{"formula": "NiRhAs2Se6", "sg": "C2", "xc": "DFT (LDA)", "remark": "doubtful: the cell and its end members may not have kept one structure", "formation energy referenced to the C2/m phases of NiAsSe3 and RhAsSe3 [meV per atom]": 15.51}